{"compound": "the reaction CH3OH* → CH2OH* + H* on Mo(321) precovered with 2.7 CH2CHCH2 per nm²", "system": "1.11 nm² cell", "method": "RPBE//rev-vdW-DF2", "remark": "the layer rearranges into a higher form than its reference, and a lower one may exist", "reverse reaction barrier with respect to separately adsorbed products [eV]": 1.28, "E_TS(covered) − E_TS(clean), both relative to the gas phase [eV]": 0.75}
{"compound": "amorphous indium-zinc oxide (5:1 In:Zn)", "system": "In atom (bonded to 5 O; 2.85 Å from the defect) at interstitial H (charge +1; as a hydroxyl; nearest metals In at 2.5 Å, In at 2.6 Å, In at 2.7 Å, In at 2.8 Å and Zn at 2.9 Å)", "method": "r2SCAN meta-GGA", "remark": "not checked against measurements; a learned potential made the glass; without the cell's charged background, about 0.2 eV higher per unit of positive charge; with the core hole its sign may differ", "initial-state ΔBE(In 1s) vs. the In mean in the defect-free film [eV]": 0.80, "ΔE_B(In 1s, initial state) with respect to the same site in the defect-free cell [eV]": 0.28}
{"compound": "Ta", "space_group": "Im-3m, cubic", "system": "substitutional Sc on the Ta site at the 1/2⟨111⟩ screw dislocation, Burgers vector 1/2⟨111⟩, line along ⟨111⟩, one defect per 8.5 Å of line", "method": "DFT (PBEsol)", "remark": "the same calculation in r2SCAN missed its lab check", "defect–dislocation binding energy, positive for attraction [eV]": 0.28}
{"compound": "unsupported 6-cation-layer Hf0.5Zr0.5O2 (100) slab cleaved from the antipolar Pbca phase", "system": "indexed on a 10.0 × 5.2 × 5.1 Å cell, Hf and Zr in alternate planes, with 1 HF taken up on each face per 27 Å² cell", "method": "r2SCAN+rVV10", "remark": "not checked against measurements", "mean cation q_Bader (cation layer 1 from the surface, two-face average) [e]": 2.65, "mean cation q_Bader (cation layer 2 from the surface, two-face average) [e]": 2.66, "mean cation q_Bader (cation layer 3 from the surface, two-face average) [e]": 2.67}
{"compound": "free-standing fluorite-type CeO2 (Fm-3m) nanosheet with (111) faces and 6 cation layers", "system": "1×2 cell, bare, doped with 2 Gd for Ce and 1 O vacancy per 102 Å² cell, dopants in the outermost cation layer", "method": "LDA on r2SCAN+rVV10 geometries", "remark": "the same calculation in r2SCAN+rVV10 missed its lab check", "energy change on dopant segregation from the film center (negative if energetically preferred) [eV per Gd]": -0.187}
{"compound": "perovskite (BaZrO3)_8 containing 1 Zr-site Ga and 1 O-site F", "system": "lowest arrangement found, stress-free, space group P4", "method": "DD-PBE0 on r2SCAN+rVV10 geometries", "remark": "not checked against measurements", "calculated electronic band gap [eV]": 5.08}
{"compound": "ScF3(100) surface at a six-coordinate site", "system": "ligand transfer F* + Al(CH3)3 → CH3* + AlF(CH3)2, which hands CH3 to a top Sc atom (originally bonded to 6 F), 1.62 nm² cell", "method": "transition-state theory on ωB97M-V//r2SCAN+rVV10", "remark": "r2SCAN+rVV10 missed its lab check on barriers; a higher saddle may lie on the way; a lower path may exist; the products lie above the transition state", "log10 of the surface reaction rate constant in s⁻¹ at 150 °C, from the adsorbed state": 5.8, "log10 of the surface reaction rate constant in s⁻¹ at 250 °C, from the adsorbed state": 6.9, "log10 of the surface reaction rate constant in s⁻¹ at 350 °C, from the adsorbed state": 7.7}
{"compound": "hydroxylated m-HfO2(-111) with terminal and bridging OH coverages of 2.3 and 2.3 nm⁻²", "system": "B atom (bonded to 3 H, and to O of the surface) of intact adsorbed BH3, coverage 0.76 per nm²", "method": "PBEsol ΔSCF on r2SCAN+rVV10 geometries", "remark": "its lab check passed, but had no case like this", "binding energy E_b of the boron 1s level with respect to the vacuum level of the surface without adsorbates (calibrated to one measured line) [eV]": 194.77}
{"compound": "P42/nmc tetragonal Hf0.25Zr0.75O2, Al on 12.5% of cation sites, compensating O vacancies on 3.12% of O sites", "system": "stress-free, one quasi-random Zr21Hf7Al4O62 cell", "method": "HSE06 hybrid DFT", "remark": "not checked against measurements; the tetragonal cell is distorted, and is tetragonal only on average", "calculated electronic band gap (counting any defect levels) [eV]": 5.51}
{"compound": "OH-terminated α-cristobalite SiO2(101) with 4.9 single Si-OH groups per nm²", "system": "band of the O-H stretch of weakly hydrogen-bonded OH bonded to Si (the higher in wavenumber of 2 such; 2 modes per cell) at the reacting site before the step O-H* + Si(nPr)Cl3 → O-Si(nPr)Cl2* + HCl, 1.6 nm² cell", "method": "DFT (PBEsol)", "remark": "not checked against measurements; rough, from few k-points", "integrated IR absorption intensity per cell, summed over both in-plane polarisations [km/mol]": 790}
{"compound": "amorphous Ga2O3", "system": "H atom (neighbours Ga at 1.62 Å (which has 4 O), Ga at 1.90 Å (5 O); nearest O at 2.44 and 2.44 Å) at interstitial H (charge -1; as H on metal; nearest metals Ga at 1.6 Å, Ga at 1.9 Å, Ga at 2.9 Å, Ga at 3.0 Å and Ga at 3.4 Å)", "method": "HSE06 on r2SCAN geometries", "remark": "such values missed their lab check, which had only other elements; a learned potential made the glass; usually not the lowest form at this charge; includes a lasting rearrangement of the glass", "electric quadrupole coupling constant C_Q of the ²H nucleus [MHz]": 0.085, "asymmetry parameter η of the electric field gradient tensor": 0.11}
{"compound": "AlN(10-10) (clean surface)", "system": "Si atom (bonded to 2 H and 2 I, and to N of the surface) of intact adsorbed SiH2I2, coverage 1.08 per nm²", "method": "r2SCAN+rVV10", "remark": "at best metastable, as a reacted form is lower", "smallest bond length d(Si–H) [Å]": 1.47, "length of the longest silicon–hydrogen bond [Å]": 1.70, "smallest bond length d(Si–I) [Å]": 2.49, "length of the longest silicon–iodine bond [Å]": 2.84, "Si–N(surf) bond length [Å]": 1.73, "height relative to the topmost heavy atom of the surface before adsorption [Å]": 1.8}
{"compound": "amorphous In-Ga-Zn-O (In:Ga:Zn = 1:1:2)", "system": "O atom (neighbours Ga at 1.89 Å (which has 4 O), Zn at 2.01 Å (4 O), Zn at 2.03 Å (5 O), In at 2.12 Å (6 O)), defect-free, quenched sample 6, 1 eV broadening, energy scale calibrated to ZnO's measured peak", "method": "r2SCAN with a full core hole", "remark": "such values missed their lab check; a learned potential made the glass", "X-ray absorption onset E_onset at the O K edge (0.25 Mb criterion) [eV]": 532.26, "center of gravity of the O K-edge absorption from 528 to 548 eV [eV]": 538.85, "energy of the 1st of 2 peaks in the oxygen K-edge X-ray absorption spectrum [eV]": 536.0, "position of the 2nd of 2 oxygen K-edge absorption peaks [eV]": 542.9}
{"compound": "freestanding (001)-oriented tetragonal ZrO2 (P42/nmc) thin film with a thickness of 6 cation layers", "system": "indexed on a 3.6 × 3.6 × 5.2 Å cell, with 4 H2O taken up on each face per 26 Å² cell", "method": "HSE06 on r2SCAN+rVV10 geometries", "remark": "the same calculation in r2SCAN+rVV10 missed its lab check; the bare film is only metastable; it may have no barrier to the lower form; only metastable", "average adsorption energy E_ads per H2O molecule, referenced to the clean slab (negative if favourable) [eV]": -0.712}
{"compound": "wurtzite CdSe (P63mc) with Al on 2.78% of the Cd sites (4.9×10²⁰ cm⁻³)", "system": "periodic array of neutral dopants, at the undoped r2SCAN+rVV10 lattice, no spin-orbit coupling", "method": "HSE06 on r2SCAN geometries", "remark": "not checked against measurements", "valence-band shift ΔE_v relative to the undoped crystal, aligned at the host cores [eV]": -0.043, "fraction of spectral weight preserved at the valence band edge [%]": 93, "proportion of the VBM wavefunction residing on Al [%]": 0.1, "CBM shift upon doping, with host-core alignment [eV]": -0.110, "fraction of spectral weight preserved at the conduction band edge [%]": 99, "proportion of the CBM wavefunction residing on Al [%]": 1.5}
{"compound": "reaction Hf(N(CH3)2)2Cp(NH)* → Hf(N(CH3)2)Cp(NH)* + N(CH3)2* on Hf/N-terminated HfN(100)", "method": "optB88-vdW//rev-vdW-DF2", "remark": "the same calculation in rev-vdW-DF2 missed its lab check", "activation barrier relative to the adsorbed reactant [eV]": 0.48}
{"compound": "reaction [CH3][N]1[SiH]2[N]([CH3])[C]12[CH3]* → [CH3][N]1[Si]2[N]([CH3])[C]12[CH3]* + H* on Ni(111)", "method": "r2SCAN+rVV10//rev-vdW-DF2", "remark": "the same calculation in rev-vdW-DF2 missed its lab check; it probably has a faster way to split", "activation barrier relative to the adsorbed reactant [eV]": 0.05, "E_TS relative to the gas-phase reactant [eV]": -3.85}
{"compound": "the gas-phase protolysis Al(CH3)Cl2 + HCl → AlCl3 + CH4", "method": "transition-state theory with Eckart tunneling on PBE0-D3(BJ)//ωB97X-D3(BJ)", "remark": "the same calculation in ωB97M-V missed its lab check on rates", "log10 k_HPL at 100 °C (k in cm³/molecule/s)": -13.9, "log10 k_HPL at 200 °C (k in cm³/molecule/s)": -13.8, "log10 k_HPL at 300 °C (k in cm³/molecule/s)": -13.7, "log10 k_HPL at 400 °C (k in cm³/molecule/s)": -13.6}
{"compound": "neutral complex [Mo(C2H4NO2)(OH)3(H2O)] in water", "system": "distorted octahedral, triplet, ligand bound by 1 amine N and 1 carboxyl O; ligand, in any protonation state: glycinate", "method": "B3LYP-D4/C-PCM with no outer waters", "molybdenum–carboxyl oxygen bond length [Å]": 2.073, "distance from the Mo center to the coordinated amine nitrogen [Å]": 2.282, "shortest Mo–O(hydroxide) distance [Å]": 1.925, "Mo–OH bond length (max) [Å]": 1.988, "Mo–OH₂ distance [Å]": 2.238}
{"compound": "vapor-phase oxidative addition (OA) step RhCl3 + HF → RhHCl3F", "method": "transition-state theory with Eckart tunneling on PBE0-D3(BJ)//ωB97X-D3(BJ)", "remark": "the same calculation in ωB97M-V missed its lab check on rates; a ground state's spin is unsure; part of the path wasn't followed, so the barrier may be higher; needs a change of spin, so may be far slower; may be far slower at low pressure; a path in another spin may be far faster", "decadic logarithm of the infinite-pressure rate coefficient in cm³ s⁻¹ molecule⁻¹ for the triplet route at 100 °C": -33.3, "decadic logarithm of the infinite-pressure rate coefficient in cm³ s⁻¹ molecule⁻¹ for the triplet route at 200 °C": -28.8, "decadic logarithm of the infinite-pressure rate coefficient in cm³ s⁻¹ molecule⁻¹ for the triplet route at 300 °C": -25.8, "decadic logarithm of the infinite-pressure rate coefficient in cm³ s⁻¹ molecule⁻¹ for the triplet route at 400 °C": -23.7}
{"compound": "Rh(CH2CHCH2)(CO)2 on Al/Rh-terminated RhAl(110) with 2.0 preadsorbed CH3CH(CH2)CH3 per nm²", "system": "1.01 nm² cell", "method": "RPBE//rev-vdW-DF2", "remark": "the same calculation in rev-vdW-DF2 missed its lab check on clean surfaces; the layer rearranges into a higher form than its reference, and a lower one may exist", "ΔE_ads (negative for stable adsorption) [eV]": -0.85, "ΔE_ads relative to the clean surface (positive = weaker adsorption) [eV]": 0.62}
{"compound": "β-Si3N4", "system": "Ge substituting for Si paired with B substituting for Si, charge 0, spin 1/2, about Cs symmetry, nucleus: Si with 4 N at 1.70 to 1.81 Å, 1.81 Å from the atom with the most spin", "method": "HSE06 hybrid DFT", "atomic spin population (Voronoi partitioning) [electrons]": 0.002, "l = 0 projected spin population in the atom's PAW sphere [electrons]": -0.003, "p-orbital spin population in the atom's PAW sphere [electrons]": -0.007, "integrated d spin density inside the atomic PAW sphere [electrons]": 0.005}
{"compound": "InP", "system": "P on the In site paired with O substituting for P, charge +1, C3v symmetry", "method": "HSE06 at r2SCAN's lattice", "remark": "further local modes may be missing", "mean O–In distance over 3 neighbors of the defect O atom in a 64-site cell with one k-point [Å]": 2.167, "⟨d(P–P)⟩ over 3 P neighbors of the defect P (64-site cell, single k-point) [Å]": 2.268}
{"compound": "amorphous indium-gallium oxide (1:5 In:Ga)", "system": "In atom (bonded to 5 O at 2.08 to 2.26 Å), defect-free, quenched sample 3", "method": "r2SCAN with semicore states", "remark": "such values missed their lab check, which had only other elements; a learned potential made the glass", "¹¹⁵In quadrupolar coupling constant C_Q [MHz]": -276}
{"compound": "the gas-phase dissociative ionization e⁻ + GaH2(SMe) → GaH2 + SMe⁺ (rearranged) + 2 e⁻", "method": "CCSD(T)//ωB97X-D3(BJ)", "remark": "not checked against measurements", "thermodynamic threshold (T = 0 K) [eV]": 11.46}
{"compound": "O_N substitutional defect at the Σ5 (310)[001] STGB in B1-type TiN", "system": "most stable site, one solute atom per 0.57 nm²", "method": "r2SCAN meta-GGA", "nearest Ti neighbor distance of the O solute [Å]": 2.05, "nearest N neighbor distance of the O solute [Å]": 2.82, "Bader charge of the O solute [e]": -1.40, "oxygen solute atomic volume from Voronoi analysis [Å³]": 11.7}
{"compound": "As dangling bond (backed by two Ga and one Al) with S in place of the As near the interface of Al2O3 on As-terminated GaAs(001)", "system": "1.0 Å into the GaAs from interface 2, the lower As-terminated (001) face of GaAs against Al2O3", "method": "r2SCAN meta-GGA", "remark": "one site in one model; shallow levels aren't counted", "q (E_VBM ≤ E_F ≤ E_CBM, GaAs) [e]": 0.00}
{"compound": "bixbyite In2O3", "system": "Ti substituting for In paired with Mg substituting for In, in its lowest form at each charge", "method": "DD-r2SCAN", "remark": "not checked against measurements", "relaxation volume ΔV_rel of the 0 charge state [Å³]": -11.8, "minimum dE_f/dε over defect orientations for biaxial tensile strain in the (001) plane, charge state 0 [meV/%]": 127, "biaxial strain coefficient of the defect formation energy ((001) plane, tensile positive), highest value over all orientations, charge state 0 [meV/%]": 148, "dE_f/dε for uniaxial stress ∥ [110] (ε > 0 in tension, q = 0, min. over orientations) [meV/%]": 37, "strain derivative of the defect formation energy for uniaxial stress along [110] (tensile strain positive), charge state 0, maximum over defect orientations [meV/%]": 59}
{"compound": "Cl dopant at the O site of amorphous Ga-Zn-O with cation ratio Ga:Zn = 5:1", "system": "charge +1, as a chloride ion, with Cl bonded to Ga at 2.28 Å, Ga at 2.53 Å", "method": "r2SCAN meta-GGA", "remark": "a learned potential made the glass", "highest harmonic wavenumber of the defect with the host atoms frozen [1/cm]": 312, "QTAIM charge of that Cl atom [e]": -0.62}
{"compound": "cyclo[C(CHC)CHCHCHCH]_ads → cyclo[C(CC)CHCHCHCH]_ads + H_ads at the Al/Ru-terminated RuAl(110) surface", "method": "optB88-vdW//rev-vdW-DF2", "remark": "the same calculation in rev-vdW-DF2 missed its lab check", "activation barrier relative to the adsorbed reactant [eV]": 0.80}
{"compound": "Au/Ag(100) (single adatom)", "method": "r2SCAN+rVV10", "remark": "this method missed its lab check on barriers", "minimum activation energy for surface diffusion by hopping [eV]": 0.656, "E_exch, barrier for swapping with a top-layer atom [eV]": 0.596}
{"compound": "zinc-blende GeSi", "space_group": "F-43m, cubic", "system": "Cr substituting for Ge, ordered model, charge -1, 3 unpaired electrons, no free-carrier scattering, 1e20 defects/cm³, 300 K, relaxation-time approximation", "method": "HSE06 (partly with r2SCAN force constants) + T-matrix and Boltzmann transport", "remark": "the same calculation in r2SCAN missed its lab check on dopants that give free carriers; leaves out scattering by the defect's spin or reorientation; rough, as its electronic state depends on the k-points; the real, disordered material conducts heat much less well; rough, as an atom is too loosely held to be harmonic", "phonon frequency at 50% cumulative lattice thermal conductivity [THz]": 3.5, "phonon mean free path Λ corresponding to a normalized cumulative thermal conductivity of 50% [nm]": 46}